First-principles data

Nb2SSe (Cm), -1% biaxial strain in the (001) plane | MS-B86bl | density of states within about 0.4 eV of the Fermi energy: 0.628 states/eV per atom
CsIBr6 (P-1), started as P-1 | hybrid DFT (HSE06) (remark: doubtful: it relaxed to a cell whose proportions differ from the given one's by over 8%) | calculated smallest direct gap: 3.125 eV